DFT results

r2SCAN+rVV10 gives a gain peak (mostly the antisymmetric C-H stretch of CH3 bonded to Si; the lower in wavenumber of 2 such) in the infrared difference spectrum (after less before, reacting groups only, field normal to the surface, 20 cm-1 line width) of the step SiMe3(NMe2) → SiMe3* + NMe2* on bare Cu(110) (1.1 nm² cell) (remark: such values missed their lab check in r2SCAN+rVV10; the product may have lower forms) a harmonic frequency of 3058 1/cm.

r2SCAN predicts that an Ag_Zn center in sphalerite (zinc sulfide) (global-minimum configuration found for each charge state) (remark: not checked against measurements) has a one third of the trace of the isotropic elastic dipole tensor, Tr(P)/3, in the -1 charge state with the Fermi energy at the valence-band edge (positive if the defect expands the lattice) of 3.2 eV.

PBE0-D3(BJ)/SMD//B3LYP-D4 predicts that the oxidative attack of Br₂ on the Cd–Te bond of the Cd(OH)(H₂O)₂–TeH cluster model of CdTe in water (1 M etchant, +3 explicit H2O, multi-step oxidation) (remark: this method missed its lab check; rough, as its top isn't a saddle; the metal has fewer neighbors than in many solids, so may react far more easily than its film; the metal may hold too few waters; ωB97M-V's barriers on metals are below measured ones) has a maximum Gibbs energy rise from the reactants or any minimum to a later transition state at 25 °C of 12.9 kJ mol⁻¹ and a log10 of the per-bond transition state theory rate in s⁻¹ at 25 °C in 1 M etchant of 10.5.

HSE06 gives interstitial H near the interface of SiO2 on the polar faces of Al0.25Ga0.75N (2.4 Å into the amorphous SiO2 from interface 1, the metal face, (0001), of Al0.25Ga0.75N against SiO2, bonded to 1 O at charge +1, bonded to 1 Al + 1 Si at charge -1) (remark: one site in one model; a metastable level; the H stays a proton, with its electrons on the stack's own atoms; its depth differs with its charge; this method missed its lab check) a Fermi level position above the Al₀.₂₅Ga₀.₇₅N VBM where the stable charge state changes between 0 and -1 of 1.79 eV, an energy from the 0/-1 defect transition level up to the Al₀.₂₅Ga₀.₇₅N CBM of 1.93 eV, an ε(0/-1) − E_VBM, a-SiO₂ of 2.80 eV and a trap depth below the conduction band of amorphous SiO₂, 0/-1 transition of 4.67 eV.

HSE06 ΔSCF on r2SCAN+rVV10 geometries gives an N atom (bonded to 2 C, and to La of the surface) of intact adsorbed pyridine on hydroxylated h-La₂O₃(0001) with 10.0 OH nm⁻² (adsorption density 0.83 nm⁻²) (remark: not checked against measurements; one of several forms of this termination; the surface is metastable, as it has a lower form; a little less sure, as it converged slowly) a ΔE_B(N 1s) vs. N bonded to 2 C in the free pyridine molecule of -0.78 eV.

BEEF-vdW on rev-vdW-DF2 geometries predicts that an ordered monolayer of the carboxylic acid C13H26O2 (R-COOH → RCOO* + ½ H2, R = dodecyl) on bare Pt(111) (5 molecules per nm², 1 per cell) (remark: this kind of calculation missed its lab check; such changes were mostly too negative) has a ΔΦ of -1.99 eV.

r2SCAN molecular dynamics predicts that a recoiling As atom in InGaAs2 (CuAu-ordered zinc blende structure, bonded to 2 Ga and 2 In, 144-atom cell at 0 K, kicked about 3° off [-1-1-1], 2° from pointing at a bonded neighbour, on a line that passes 0.1 Å from the In atom 2.6 Å ahead, one trajectory after a recoil of 11.9 eV) has a time of maximum potential energy of 239.4 fs, a PKA displacement at the potential energy maximum of 1.09 Å, an As–As distance of closest approach in the simulation cell of 2.82 Å, a minimum As–Ga distance reached in the cell of 2.17 Å, a minimum As–In distance reached in the cell of 1.82 Å and a Ga–Ga distance of closest approach in the simulation cell of 3.35 Å.

ωB97M-V/SMD//B3LYP-D4 gives the aqueous reaction between the HF₂⁻ anion and Si(SiH₃)₃-H (a cluster analogue of silicon) that breaks the Si–H bond (1 M etchant, no further explicit water, associative path) (remark: this method missed its lab check; with so few waters the barrier may be far off) a gas-phase electronic contribution to ΔG‡ at 25 °C of -35.7 kJ mol⁻¹, a continuum solvation correction ΔΔG_solv to the free-energy barrier at 25 °C of 72.7 kJ mol⁻¹, a ZPE contribution to ΔG‡ at 25 °C of 0.6 kJ mol⁻¹, a thermal enthalpy contribution to the Gibbs free energy of activation at 25 °C of 1.5 kJ mol⁻¹ and an entropic barrier −TΔS‡ at 25 °C of 35.4 kJ mol⁻¹.

HSE06 on r2SCAN geometries predicts that an O atom (bonded to 2 In and 2 Ga; 3.36 Å from the defect) at an O vacancy (charge +2; the missing O was bonded to 1 In and 2 Ga; nearest metals Ga at 2.4 Å, In at 2.5 Å, Ga at 2.5 Å, In at 3.1 Å and Ga at 3.6 Å) in a-InGaO (In:Ga = 1:2) (remark: such values missed their lab check; a learned potential made the glass; includes a lasting rearrangement of the glass) has a NQCC C_Q for ¹⁷O of 3.61 MHz.

RPBE on r2SCAN geometries gives a Zn_Zr center in zirconium diboride (P6/mmm) (chemical-potential range limited by precipitation of the pure elements or by vacancies forming spontaneously, without other compounds as competing phases) (remark: not checked against measurements; may not be converged with the cell's size) a solution energy of Zn under Zr-rich conditions, relative to bulk Zn of 4.47 eV and a solution energy of Zn under B-rich conditions, relative to bulk Zn of 1.48 eV.

transition-state theory on r2SCAN+rVV10 gives the etch step (*GeH)(*Si)2Si(OH) + H2O(g) + H2O(g) → (*Si)2Si(OH)2 + *GeH2 + H2O(g) (H2O breaking the Si-Ge dimer bond, with a second H2O as the proton's relay) on Si0.5Ge0.5(100), with OH on each dimer's Si and H on its Ge, on alternate sides of the row (at the Si that starts bonded to O at 1.66, Si at 2.35, Si at 2.36 and Ge at 2.47 Å, whose 2.47 Å bond breaks, 1.22 nm² cell) (remark: this method missed its lab check on barriers; one random arrangement of the alloy) a log₁₀[k(25 °C)/s⁻¹] for reaction from the adsorbed complex of -6.5, a log₁₀[k(250 °C)/s⁻¹] for reaction from the adsorbed complex of 1.0 and a log₁₀[k(600 °C)/s⁻¹] for reaction from the adsorbed complex of 4.8.

RPBE gives Ta_6 on clean ZrN(100) (most stable cluster geometry obtained, surface reaction not included) (remark: the same calculation in r2SCAN+rVV10 missed its lab check; a larger cell may hold a lower, longer shape; the program warned about an electronic state) an energy to remove one atom from the cluster as an isolated adatom of 2.19 eV.

HSE06 predicts that Ag on Al's site in wurtzite AlN (P63mc) (charge -1, spin 1/2, about C3v symmetry, nucleus: Al with 4 N at 1.89 to 1.91 Å, 7.09 Å from the atom with the most spin) (remark: the isotropic part lacks core polarization) has an isotropic ²⁷Al HFCC of 6.81 MHz and a ²⁷Al dipolar hyperfine coupling b (A_∥ = a_iso + 2b) of 1.02 MHz.

HSE06 ΔSCF on r2SCAN+rVV10 geometries predicts that a surface O atom (bonded to 2 Hf, and to B of the adsorbate; 0.1 Å below the adsorbate-free surface's top heavy atom) beside intact adsorbed BCl3 on hydroxylated (001) surface of monoclinic HfO₂ with 7.6 bridging OH groups per nm² (adsorption density 0.95 nm⁻²) (remark: its lab check passed, but had no case like this) has a binding energy E_b of the oxygen 1s level with respect to the vacuum level of the surface without adsorbates (calibrated to one measured line) of 536.39 eV and a binding energy offset of the oxygen 1s photoemission peak from the substrate's own peak of 1.08 eV.

r2SCAN predicts that Al on Y's site in cubic Y2O3 (Ia-3) (charge +2, C2 symmetry, local vibrational mode: the 2nd highest of 2, mainly a stretch of O-Al) (remark: may lie within the host's longitudinal optical band) has a mode kinetic energy fraction on O at 1.82 Å from the defect's Al of 0.52, a kinetic energy distribution (KED) fraction for the Al atom in the defect of 0.21 and an angle of the mode eigenvector to a ⟨111⟩ axis at the defect's aluminum atom of 7 deg.

PBE0-D3(BJ) on r2SCAN+rVV10 geometries predicts that the reaction Ge-Ge + H2 → Ge-H + H-Ge of one molecule with one Ge-Ge bond in amorphous GeSe (at one 2.52 Å bond picked as typical, with the attacked Ge bonded to 4 Ge, and the leaving Ge to 2 Se and 2 Ge at angles of 85°, 114° and 120° to the bond) (remark: a learned potential made the glass; the highest of 3 saddles) has a calculated Γ-point band gap of the cell at the transition state of 1.93 eV.

r2SCAN+rVV10 predicts that an unsupported (101) slab of rutile GeO₂ (space group P42/mnm) containing 6 cation layers (2×1 in-plane cell, uptake of 6 H₂O per face per 46 Å²) (remark: not checked against measurements) has an energy relative to bulk rutile (P42/mnm) and isolated H₂O at 0 K of -214.9 meV per cation.

HSE06 on r2SCAN geometries gives a Ga atom (bonded to 4 O; 3.73 Å from the defect) at an O vacancy holding two H (charge +2; as one H on metal and a hydroxyl; the missing O was bonded to 1 In and 2 Ga; nearest metals Ga at 1.8 Å, Ga at 1.9 Å, In at 2.5 Å, Ga at 3.2 Å and Ga at 3.6 Å) in a-InGaO (In:Ga = 1:5) (remark: such values missed their lab check; a learned potential made the glass) a ⁷¹Ga quadrupolar coupling constant C_Q of 25.5 MHz.

r2SCAN gives an O atom (bonded to 1 In and 3 Zn; to 1 In and 2 Zn without the defect; 3.02 Å from the defect) at an O vacancy (charge 0; the missing O was bonded to 1 In and 3 Zn; nearest metals In at 1.5 Å, Zn at 1.9 Å, Zn at 2.2 Å, Zn at 2.9 Å and Zn at 3.3 Å) in a-InZnO (In:Zn = 1:1) (remark: not checked against measurements; a learned potential made the glass; with the core hole its sign may differ) an O 1s BE shift (initial state only) vs. mean O BE of the defect-free film of 0.45 eV and an initial-state O 1s core-level binding energy shift relative to the same atom in the defect-free structure of 0.49 eV.

HSE06 predicts that a 2% biaxially compression-strained free-standing 2H-WS₂ monolayer carrying a single Ti adatom has a stable defect charge q (E_F = midgap) of 1 e, a maximum stable charge state of 2 e and a most negative stable charge state of 0.00 e.

r2SCAN+rVV10 gives initially clean a-InGaZnO₄ with substitutional S_O at an areal density of 7.7 nm⁻² (1.16 nm^2 surface supercell) (remark: a rebuilt layer, which a real surface needn't reach; from a provisional projection; one patch of a glass that a learned potential made; the slab may be too thin) an avg. S–Zn ICOHP, added S bonded to 1 Ga and 2 Zn of -2.15 eV, a mean S–Zn ICOBI bond order of added S atoms bonded to 1 Ga and 2 Zn of 0.36, a mean S-Ga ICOHP for added S bonded to 1 Ga and 2 Zn of -6.50 eV and a mean sulfur–gallium bond order ICOBI for newly added sulfur bonded to 1 gallium and 2 zinc of 0.90.

r2SCAN gives ZrO₂ in the polar orthorhombic Pca2_1 structure with La replacing 3.12% and Sc replacing 3.12% of the cations, charge-balanced by vacancies on 1.56% of the O sites (fully relaxed, single Zr₃₀LaScO₆₃ SQS) a mean static dielectric constant at fixed strain of 26.4, a static dielectric constant along the long a axis at fixed strain of 22.5, an ε_b at fixed strain (static) of 27.5 and a static dielectric constant along the polar c axis at fixed strain of 29.1.

r2SCAN with semicore states gives a Zn atom (bonded to 4 O at 1.89 to 1.96 Å) in a-InGaZnO (In:Ga:Zn = 10:1:1) (quenched structure 6, no defects) (remark: such values missed their lab check; a learned potential made the glass; the sign means little, as η is near 1) a C_Q (e²qQ/h) of ⁶⁷Zn of 20.3 MHz.

PBEsol ΔSCF on r2SCAN+rVV10 geometries predicts that a surface Zn atom (bonded to 2 O and 2 F, and to O of the adsorbate; 1.0 Å below the adsorbate-free surface's top heavy atom) beside intact adsorbed RuO4 on fluorinated wurtzite ZnO(10-10), with 11.9 F per nm² (coverage 0.75 per nm²) (remark: its lab check passed, but had no case like this; the surface is metastable, as it has a lower form; its calibration, in a metal, may not carry over) has a binding energy E_b of the zinc 2p3/2 level with respect to the vacuum level of the surface without adsorbates (calibrated to one measured line) of 1027.81 eV.

rev-vdW-DF2 gives ScI adsorbed on Sc/Si-terminated ScSi(010) (axes c < a < b) a smallest bond length between Sc of the adsorbate and Si of the surface of 2.58 Å, a shortest Sc(adsorbate)–Sc(surface) bond length of 3.29 Å, a smallest bond length between I of the adsorbate and Sc of the surface of 2.96 Å and a d(Sc–I) in the adsorbate of 2.84 Å.

PBEsol on HSE06 geometries predicts that a Ga_Hf-La_Zr pair in HZO (Pc) (polar orthorhombic phase, Hf and Zr in alternate (001) planes, charge -1, spin 1/2, about C1 symmetry, nucleus: Zr with 7 O at 2.05 to 2.30 Å, 2.15 Å from the atom with the most spin) (remark: this charge is never the stable one) has a quadrupole interaction constant eQV_zz/h for zirconium-91 of 35.6 MHz and an integrated spin magnetization in the atom's Voronoi volume of -0.013 electrons.

r2SCAN with semicore states gives an O atom (bonded to 3 Ga at 1.85 to 2.02 Å) in a-GaZnO (Ga:Zn = 5:1) (quenched structure 7, no defects) (remark: such values missed their lab check; a learned potential made the glass) a NQCC C_Q for ¹⁷O of 6.64 MHz.

HSE06 on r2SCAN geometries predicts that an O atom (bonded to 3 Ga; 3.00 Å from the defect) at an O vacancy (charge 0; the missing O was bonded to 3 Ga; nearest metals Ga at 1.4 Å, Ga at 1.7 Å, Ga at 2.3 Å, Ga at 3.3 Å and Ga at 3.4 Å) in amorphous Ga2O3 (remark: such values missed their lab check; a learned potential made the glass; includes a lasting rearrangement of the glass) has a NQCC C_Q for ¹⁷O of 5.23 MHz.

DD-PBE0 on HSE06 geometries predicts that a Ga_Ti-Hᵢ pair in rutile (titanium dioxide) (charge -1, spin 1/2, about C1 symmetry, nucleus: O with 3 Ti at 1.89 to 2.04 Å, 2.04 Å from the atom with the most spin) has an a_iso(¹⁷O) of 4.83 MHz, a ¹⁷O anisotropic HFCC A_aniso (A∥ = A_iso + 2A_aniso) of -2.18 MHz, a nuclear quadrupole coupling constant of ¹⁷O of 1.22 MHz and an integrated spin magnetization in the atom's Voronoi volume of 0.013 electrons.

r2SCAN with HSE06 band edges predicts that a Pb_Mg center in MgZnO₂ (Pmc2₁) (ordered alloy) (remark: spin-orbit coupling matters here, and is left out; an unsure finite-size correction; the host's gap may be too narrow) has a transition level ε(2+/+) measured from the VBM of 1.39 eV and a transition level ε(2+/+) measured down from the CBM of 2.48 eV.

harmonic transition-state theory on r2SCAN+rVV10//rev-vdW-DF2 predicts that the dissociation of adsorbed SiCl₄ into adsorbed SiCl₃ and Cl on the I-covered, Si-terminated Mo₃Si(110) surface (5.9 I nm⁻²) (cell cross-section 1.35 nm^2) (remark: the same calculation in rev-vdW-DF2 missed its lab check on clean surfaces' barriers; the layer rearranges into a higher form than its reference, and a lower one may exist; DFT didn't follow the whole path; may be too fast, as any rise to the separated fragments isn't counted) has a 200 °C forward rate constant, log10(k/s⁻¹) of -19.2, a 300 °C forward rate constant, log10(k/s⁻¹) of -13.9, a 400 °C forward rate constant, log10(k/s⁻¹) of -10.1 and a log10 of the probability of reaction per impinging gas molecule at 300 °C, provided the layer does not block it of -26.9.

LAK on r2SCAN geometries predicts that an O atom (bonded to 2 In and 2 Zn; 2.87 Å from the defect) at an O vacancy holding one H (charge -1; as H on metal; the missing O was bonded to 3 In; nearest metals In at 1.9 Å, In at 2.0 Å, In at 2.7 Å, Zn at 3.0 Å and Zn at 3.1 Å) in a-InZnO (In:Zn = 2:1) (remark: such values missed their lab check; a learned potential made the glass; it may ionize in a larger cell; metals trap two of the electrons, and in HSE06 such forms are almost never as stable as charge +1) has a NQCC C_Q for ¹⁷O of 3.05 MHz.